First-principles data

Ag(111) (clean surface), ordered monolayer of the phosphonic acid C11H25O4P (R-PO(OH)2 → RPO3H* + ½ H2, R = 11-hydroxyundecyl), 4.63 molecules/nm², 1 per cell
functional: r2SCAN+rVV10 on rev-vdW-DF2 geometries
remark: not checked against measurements
average reaction energy per adsorbate (uncoated surface and gas as reference, negative = favourable): -2.33 eV
work function of the bare surface: 4.53 eV

reaction CH3CH2I* → CH2CH2I* + H* on Ru(0001) precovered with 1.3 DMBD per nm², 1.59 nm² cell, dmbd: 2,3-dimethylbutadiene
functional: harmonic transition-state theory on optB88-vdW//rev-vdW-DF2
remark: the same calculation in rev-vdW-DF2 missed its lab check on clean surfaces' barriers; any barrier to entering the layer is left out; may be too fast, as any rise to the separated fragments isn't counted; a reactant or product has no intact minimum; further bonds break past the saddle
log10 of the reactive sticking probability at 300 °C, assuming no blocking by the layer: 0.0

SiHI2 adsorbed on Co/Si-terminated CoSi(100) precovered with 4.3 PF3 per nm², 1.17 nm² cell
functional: rev-vdW-DF2
smallest bond length between Si of the adsorbate and Co of the surface: 2.23 Å
smallest bond length between I of the adsorbate and Si of the surface: 2.87 Å
longest I–Si bond in the adsorbed species: 2.65 Å
intra-adsorbate Si–H bond length: 1.49 Å

bare Ir(111), ordered monolayer of the phosphonic acid C11H23O3P (R-PO(OH)2 → RPO3H* + ½ H2, R = undec-10-enyl), 4.49 molecules per nm², 2 per cell
functional: r2SCAN+rVV10 on rev-vdW-DF2 geometries
remark: this kind of calculation missed its lab check; such changes were mostly too negative
work function change upon coating: -2.33 eV

wurtzite AlN, complex of a beryllium substitutional on aluminum and a beryllium substitutional on aluminum, charge -1, spin 1/2, about Cs symmetry, nucleus: Be with 3 N at 1.71 to 1.73 Å, part of the defect, 2.6 Å from the atom with the most spin
functional: hybrid DFT (HSE06)
smallest-magnitude principal ⁹Be hyperfine value: 0.19 MHz
principal hyperfine value of Be-9, middle in magnitude: 2.21 MHz
⁹Be hyperfine eigenvalue with the largest magnitude: 2.21 MHz

hexagonal La2O3(0001) with 1.7 HBr nm⁻² adsorbed on the initially clean surface, removal of one surface atom as H2O(g), 1.20 nm² slab cell
functional: rev-vdW-DF2//r2SCAN+rVV10
remark: not checked against measurements; an upper bound
minimum removal energy over the sites sampled, any ligands coming from the surface: 1.39 eV

amorphous ZnSnO3, reaction Sn-O + NH3 → Sn-NH2 + H-O of one molecule with one Sn-O bond, at one 2.03 Å bond picked as typical, with the attacked Sn bonded to 6 O, and the leaving O to 1 Zn and 2 Sn at angles of 106° and 128° to the bond
functional: PBE0-D3(BJ) on r2SCAN+rVV10 geometries
remark: barely checked against measurements; a learned potential made the glass; other bonds change too; probably about 0.2 eV too low, to judge by coupled cluster on molecules; the search is unsure in glasses with a metal; the energy may include a settling of the glass; a higher saddle may lie on the way
transition-state energy relative to the gas-phase molecule and pristine glass: 2.64 eV

cubic AuAl2 in No. 225, silicon diffusion by exchange with a vacancy, Al-site species + V_Al pair, chemical-potential range cut off by elemental precipitation or spontaneous vacancies, stability against other compounds not imposed
functional: PBEsol on r2SCAN geometries
remark: the same calculation in r2SCAN missed its lab check; diffusion in real samples may be far faster
Q with thermal equilibrium vacancies (Au-rich limit): 2.21 eV
Q with thermal equilibrium vacancies (Al-rich limit): 2.89 eV

monoclinic Ga2O3, iridium substitutional on gallium, most favourable atomic arrangement for each defect charge
functional: DFT (r2SCAN)
remark: not checked against measurements
V_rel (q = +2, EF = VBM): 3.2 Å^3
Ω_rel for q = +2 with EF at the conduction-band minimum: 17.6 Å^3

4H-SiC in No. 186, complex of interstitial fluorine and a scandium substitutional on silicon, 4H polytype, charge +1, spin 1/2, on the quasi-cubic site of Si, about Cs symmetry, nucleus: Si with 4 C at 1.84 to 1.97 Å and 1 Sc at 2.60 Å, 1.88 Å from the atom with the most spin
functional: PBEsol on HSE06 geometries
spin density integrated over the atom's Voronoi cell: 0.010 electrons

interstitial Hf in amorphous Ti42Si8N50, optimized from starting points in the largest free-volume pockets, avg. over sites
functional: PBEsol on r2SCAN geometries
remark: the same calculation in r2SCAN missed its lab check; a learned potential made the glass; some hops end in hardly any well; single hops understate the barrier to diffusion
migration barrier of the lowest-energy single hop, relative to its starting site: 1.68 eV
solution energy at the transition state of the lowest-barrier hop (bulk Hf reference): -0.39 eV

substitutional fluorine impurity (F_O) in amorphous In-Ga-Zn-O of composition In:Ga:Zn = 2:1:2, on a threefold O site with Ga (1.78, 1.91 Å) and In (2.15 Å) neighbors in the defect-free host, Fermi energy at the conduction band edge, with respect to ½F2 and ½O2
functional: HISS
remark: a learned potential made the glass; not checked against measurements; one site in one model
E_form, charge state +1: -1.02 eV